Relaxed structures from a DFT study of a free-standing (110) film of 6 cation layers cut from rutile (P42/mnm) TiO2; 2×1 cell, bare, doped with 1 Hf for Ti per 38 Å² cell

They can include metastable forms, forms that only their symmetry keeps from distorting, and reference structures, such as a clean host or a free molecule. Many lattices were held, and may come from another functional. Learned potentials proposed many of the starting structures, and made any amorphous part.

A film (1 Hf, 48 O and 23 Ti atoms), relaxed in r2SCAN+rVV10:
72
Lattice="5.9013 0 0 0 6.4826 0 0 0 33.1" pbc="T T F"
O 0.001 3.228 6.99
O 2.951 3.228 6.99
Ti 1.476 3.226 8.048
Ti 4.427 3.226 8.048
O 1.476 1.207 8.164
O 4.427 1.207 8.164
O 1.476 5.246 8.171
O 4.427 5.246 8.171
Ti 0.001 6.469 8.511
Ti 2.952 6.469 8.511
O 0.001 3.227 9.54
O 2.951 3.227 9.54
O 0.001 6.476 10.3
O 2.952 6.476 10.3
Ti 0.001 3.235 11.355
Ti 2.951 3.236 11.355
O 1.476 1.951 11.547
O 4.427 1.951 11.547
O 1.476 4.517 11.541
O 4.427 4.517 11.541
Ti 1.477 6.478 11.712
Ti 4.427 6.478 11.712
O 0.001 6.475 12.857
O 2.952 6.475 12.857
O 0.001 3.239 13.543
O 2.951 3.239 13.543
Ti 1.474 3.24 14.71
Ti 4.424 3.24 14.71
O 1.476 1.262 14.842
O 4.427 1.262 14.841
O 1.477 5.215 14.845
O 4.427 5.215 14.844
Ti 2.95 6.48 15.005
Ti 5.901 6.481 15.005
O 0.001 3.238 16.09
O 2.952 3.238 16.09
O 0 0 16.856
O 2.953 0 16.856
Ti 0 3.24 17.941
Ti 2.95 3.24 17.941
O 1.477 1.976 18.103
O 4.428 1.976 18.105
O 1.476 4.505 18.101
O 4.427 4.505 18.104
Ti 1.475 6.482 18.237
Ti 4.426 6.482 18.238
O 0.002 6.482 19.404
O 2.95 6.482 19.404
O 0.005 3.242 20.087
O 2.949 3.242 20.087
Ti 1.477 3.244 21.236
Ti 4.428 3.244 21.226
O 1.477 1.283 21.412
O 4.428 1.285 21.393
O 1.478 5.2 21.412
O 4.428 5.198 21.393
Ti 2.957 0.002 21.596
Ti 5.898 0.002 21.596
O 0.001 3.241 22.644
O 2.955 3.241 22.644
O 2.987 -0.001 23.409
O 5.87 0 23.409
Ti 2.971 3.241 24.432
Ti 5.886 3.24 24.432
O 4.428 2.022 24.776
O 1.478 2.058 24.803
O 1.478 4.423 24.805
O 4.429 4.458 24.777
Hf 1.478 6.481 24.925
Ti 4.429 6.481 25.009
O 3.049 0 26.11
O 5.809 0.001 26.11

A film (1 Hf, 48 O and 23 Ti atoms), relaxed in r2SCAN+rVV10:
72
Lattice="5.9013 0 0 0 6.4826 0 0 0 33" pbc="T T F"
O 2.944 3.256 6.986
O 5.894 3.256 6.986
Ti 1.468 3.259 8.045
Ti 4.419 3.259 8.045
O 1.469 1.238 8.17
O 4.419 1.238 8.17
O 1.469 5.277 8.165
O 4.419 5.277 8.165
Ti 2.944 0.017 8.511
Ti 5.894 0.016 8.511
O 2.944 3.256 9.534
O 5.895 3.256 9.534
O 2.944 0.008 10.299
O 5.895 0.008 10.299
Ti 2.944 3.242 11.349
Ti 5.894 3.242 11.35
O 1.469 1.966 11.536
O 4.419 1.966 11.536
O 1.468 4.533 11.541
O 4.419 4.533 11.541
Ti 1.469 6.48 11.708
Ti 4.419 6.48 11.708
O 2.944 0.008 12.854
O 5.894 0.008 12.854
O 2.942 3.248 13.532
O 5.893 3.247 13.532
Ti 1.468 3.247 14.698
Ti 4.418 3.247 14.698
O 1.466 1.272 14.837
O 4.417 1.272 14.837
O 1.467 5.224 14.837
O 4.417 5.224 14.837
Ti 2.942 0.006 14.999
Ti 5.893 0.007 15
O 2.941 3.248 16.078
O 5.892 3.248 16.075
O 2.942 0.007 16.852
O 5.892 0.007 16.852
Ti 2.942 3.249 17.929
Ti 5.893 3.249 17.925
O 1.466 1.983 18.09
O 4.417 1.983 18.09
O 1.466 4.514 18.09
O 4.416 4.514 18.09
Ti 1.468 0.008 18.234
Ti 4.417 0.008 18.234
O 2.942 0.008 19.403
O 5.893 0.007 19.405
O 2.943 3.249 20.071
O 5.894 3.249 20.057
Ti 1.462 3.253 21.212
Ti 4.424 3.253 21.211
O 1.468 1.288 21.406
O 4.417 1.288 21.406
O 1.469 5.211 21.406
O 4.418 5.211 21.405
Ti 2.943 0.011 21.606
Ti 5.894 0.011 21.599
O 2.944 3.249 22.641
O 5.894 3.249 22.577
O 2.944 0.008 23.43
O 5.894 0.008 23.431
Ti 2.945 3.248 24.432
Hf 5.896 3.25 24.499
O 1.553 1.994 24.845
O 4.337 1.994 24.846
O 1.554 4.504 24.846
O 4.336 4.504 24.846
Ti 1.491 0.008 24.936
Ti 4.402 0.007 24.936
O 2.946 0.008 26.014
O 5.896 0.007 25.979

A film (1 Hf, 48 O and 23 Ti atoms), relaxed in r2SCAN+rVV10:
72
Lattice="5.9013 0 0 0 6.4826 0 0 0 33.1" pbc="T T F"
O 2.947 3.238 6.995
O 5.897 3.238 6.995
Ti 1.471 3.237 8.053
Ti 4.422 3.237 8.053
O 1.471 1.217 8.167
O 4.422 1.217 8.167
O 1.471 5.257 8.168
O 4.422 5.257 8.168
Ti 2.946 6.478 8.512
Ti 5.897 6.478 8.511
O 2.946 3.237 9.545
O 5.897 3.237 9.545
O 2.946 6.481 10.301
O 5.897 6.481 10.3
Ti 2.946 3.24 11.362
Ti 5.897 3.24 11.362
O 1.471 1.956 11.549
O 4.421 1.956 11.549
O 1.471 4.523 11.547
O 4.421 4.523 11.547
Ti 1.469 -0.001 11.71
Ti 4.423 -0.001 11.71
O 2.946 6.48 12.857
O 5.897 6.48 12.855
O 2.947 3.241 13.553
O 5.897 3.241 13.553
Ti 1.474 3.241 14.723
Ti 4.423 3.241 14.723
O 1.472 1.264 14.841
O 4.42 1.264 14.841
O 1.473 5.218 14.842
O 4.42 5.218 14.842
Ti 2.947 0 14.983
Ti 5.898 -0.001 15.008
O 2.946 3.241 16.106
O 5.897 3.241 16.104
O 2.946 0.001 16.849
O 5.897 0.001 16.849
Ti 2.947 3.242 17.966
Ti 5.897 3.242 17.961
O 1.469 1.977 18.114
O 4.424 1.977 18.114
O 1.469 4.507 18.112
O 4.423 4.507 18.112
Ti 1.488 0.001 18.223
Ti 4.405 0.001 18.223
O 2.946 0 19.384
O 5.897 0 19.4
O 2.946 3.244 20.101
O 5.897 3.243 20.123
Ti 1.485 3.243 21.269
Ti 4.407 3.243 21.269
O 1.551 1.32 21.435
O 4.341 1.32 21.436
O 1.551 5.166 21.437
O 4.341 5.166 21.437
Hf 5.897 0.002 21.586
Ti 2.946 0.002 21.711
O 2.946 3.243 22.701
O 5.897 3.243 22.683
O 2.946 0.004 23.49
O 5.896 0.004 23.575
Ti 2.945 3.246 24.494
Ti 5.896 3.245 24.487
O 1.468 2.027 24.848
O 4.423 2.027 24.848
O 1.468 4.464 24.847
O 4.423 4.464 24.847
Ti 1.444 0.004 25.014
Ti 4.444 0.004 25.014
O 2.945 0.004 26.044
O 5.895 0.004 26.105

A film (1 Hf, 48 O and 23 Ti atoms), relaxed in r2SCAN+rVV10:
72
Lattice="5.9013 0 0 0 6.4826 0 0 0 33" pbc="T T F"
O 2.949 3.232 6.982
O 5.9 3.232 6.982
Ti 1.474 3.23 8.041
Ti 4.424 3.23 8.04
O 1.474 1.211 8.163
O 4.425 1.211 8.162
O 1.474 5.25 8.168
O 4.425 5.25 8.167
Ti 2.949 6.472 8.509
Ti 5.9 6.472 8.51
O 2.95 3.231 9.531
O 5.899 3.231 9.531
O 2.95 6.478 10.298
O 5.899 6.478 10.298
Ti 2.949 3.237 11.346
Ti 5.9 3.237 11.346
O 1.474 1.953 11.537
O 4.424 1.953 11.54
O 1.473 4.519 11.533
O 4.424 4.519 11.536
Ti 1.473 6.479 11.707
Ti 4.424 6.479 11.71
O 0 6.477 12.855
O 2.947 6.477 12.855
O 0.001 3.24 13.53
O 2.944 3.24 13.53
Ti 1.474 3.24 14.697
Ti 4.424 3.24 14.694
O 1.472 1.264 14.845
O 4.423 1.263 14.833
O 1.473 5.215 14.847
O 4.423 5.216 14.836
Ti 2.949 6.48 15.006
Ti 5.897 6.482 15.006
O 2.957 3.239 16.074
O 5.889 3.239 16.074
O 2.962 0 16.859
O 5.883 0.001 16.859
Ti 0.004 3.241 17.922
Ti 2.94 3.241 17.922
O 1.472 1.969 18.055
O 4.422 1.981 18.131
O 1.471 4.513 18.053
O 4.422 4.502 18.129
Ti 1.472 0 18.24
Ti 4.422 0 18.251
O 0.005 0 19.419
O 2.938 0 19.419
O 0.104 3.243 20.04
O 2.838 3.243 20.04
Ti 1.471 3.243 21.247
Hf 4.422 3.243 21.258
O 4.422 1.228 21.453
O 1.471 1.282 21.456
O 1.471 5.204 21.457
O 4.422 5.257 21.455
Ti 0.01 0.002 21.65
Ti 2.932 0.001 21.65
O 0.038 3.242 22.724
O 2.904 3.242 22.724
O 0.003 0.003 23.469
O 2.939 0.003 23.469
Ti 0.002 3.243 24.511
Ti 2.941 3.244 24.511
O 4.422 2.022 24.838
O 4.422 4.465 24.837
O 1.471 2.023 24.869
O 1.471 4.465 24.867
Ti 1.471 0.002 24.964
Ti 4.422 0.002 24.956
O 2.95 0.002 26.018
O 5.893 0.002 26.018

A film (1 Hf, 48 O and 23 Ti atoms), relaxed in r2SCAN+rVV10:
72
Lattice="5.9013 0 0 0 6.4826 0 0 0 33" pbc="T T F"
O 2.947 3.226 6.979
O 5.898 3.226 6.978
Ti 1.472 3.223 8.037
Ti 4.422 3.223 8.037
O 1.472 1.204 8.162
O 4.423 1.204 8.162
O 1.472 5.243 8.168
O 4.423 5.243 8.169
Ti 2.948 6.466 8.512
Ti 5.898 6.466 8.512
O 2.948 3.224 9.529
O 5.898 3.224 9.524
O 2.948 6.474 10.3
O 5.899 6.474 10.3
Ti 2.948 3.235 11.344
Ti 5.899 3.234 11.337
O 1.473 1.948 11.537
O 4.424 1.948 11.537
O 1.473 4.516 11.529
O 4.424 4.516 11.529
Ti 1.474 6.477 11.712
Ti 4.424 6.477 11.712
O 2.949 6.473 12.859
O 5.899 6.473 12.862
O 2.948 3.239 13.527
O 5.899 3.239 13.506
Ti 1.46 3.239 14.683
Ti 4.436 3.239 14.683
O 1.472 1.26 14.845
O 4.425 1.26 14.845
O 1.473 5.217 14.849
O 4.425 5.217 14.849
Ti 2.948 6.48 15.019
Ti 5.898 6.481 15.016
O 5.899 3.238 16.022
O 2.949 3.238 16.084
O 2.948 0.002 16.872
O 5.899 0.002 16.888
Ti 2.948 3.242 17.908
Hf 5.899 3.242 18.027
O 1.557 4.544 18.148
O 4.338 4.544 18.147
O 1.558 1.941 18.153
O 4.339 1.941 18.153
Ti 1.485 0.001 18.276
Ti 4.407 0.001 18.277
O 5.898 0 19.444
O 2.947 0 19.465
O 2.947 3.25 20.187
O 5.898 3.25 20.184
Ti 1.488 3.248 21.33
Ti 4.406 3.248 21.33
O 1.469 1.291 21.469
O 4.424 1.291 21.469
O 1.47 5.207 21.476
O 4.424 5.207 21.476
Ti 2.947 0.008 21.648
Ti 5.897 0.008 21.655
O 2.946 3.248 22.735
O 5.897 3.248 22.739
O 2.946 0.017 23.469
O 5.897 0.016 23.472
Ti 2.946 3.257 24.53
Ti 5.897 3.257 24.521
O 1.473 2.036 24.867
O 4.419 2.036 24.867
O 1.473 4.479 24.859
O 4.419 4.479 24.859
Ti 1.471 0.017 24.963
Ti 4.421 0.017 24.963
O 2.946 0.014 26.022
O 5.897 0.014 26.021

A film (1 Hf, 48 O and 23 Ti atoms), relaxed in r2SCAN+rVV10:
72
Lattice="5.9013 0 0 0 6.4826 0 0 0 33" pbc="T T F"
O 0.012 3.25 6.988
O 2.968 3.249 6.988
Ti 1.491 3.252 8.045
Ti 4.441 3.252 8.048
O 1.49 1.231 8.179
O 4.441 1.232 8.191
O 1.49 5.271 8.175
O 4.441 5.27 8.187
Ti 0.016 0.01 8.532
Ti 2.964 0.01 8.532
O 0.024 3.251 9.535
O 2.957 3.25 9.535
O 0.03 0.004 10.322
O 2.951 0.005 10.321
Ti 0.009 3.244 11.349
Ti 2.972 3.244 11.349
O 4.441 1.954 11.507
O 4.441 4.538 11.511
O 1.49 1.966 11.575
O 1.49 4.526 11.578
Ti 1.49 0.002 11.743
Ti 4.441 0.002 11.721
O 0.006 0.005 12.887
O 2.975 0.005 12.887
O 3.067 3.243 13.498
O 5.816 3.243 13.498
Hf 1.491 3.243 14.749
Ti 4.442 3.243 14.714
O 1.49 1.217 14.893
O 4.441 1.264 14.895
O 4.441 5.223 14.893
O 1.49 5.27 14.89
Ti 2.982 0.002 15.058
Ti 5.899 0.002 15.058
O 3.022 3.243 16.168
O 5.86 3.243 16.168
O 0.008 0.001 16.913
O 2.972 0.001 16.913
Ti 0.009 3.242 18.014
Ti 2.972 3.242 18.014
O 1.49 1.978 18.154
O 4.44 1.975 18.188
O 1.489 4.507 18.154
O 4.44 4.509 18.189
Ti 1.49 0.001 18.288
Ti 4.441 0.001 18.301
O 0.02 0.001 19.463
O 2.959 0.001 19.463
O 0.015 3.242 20.151
O 2.959 3.242 20.151
Ti 1.486 3.24 21.3
Ti 4.437 3.24 21.294
O 1.487 1.284 21.463
O 4.438 1.284 21.458
O 1.488 5.2 21.464
O 4.438 5.2 21.459
Ti 0.013 0 21.648
Ti 2.963 0 21.648
O 0.009 3.242 22.704
O 2.964 3.242 22.704
O 0.011 0.002 23.464
O 2.964 0.002 23.464
Ti 0.011 3.243 24.493
Ti 2.963 3.243 24.493
O 1.487 2.022 24.834
O 4.438 2.022 24.836
O 1.487 4.465 24.834
O 4.438 4.465 24.835
Ti 1.487 0.002 24.953
Ti 4.437 0.002 24.954
O 0.012 0.002 26.012
O 2.962 0.002 26.012
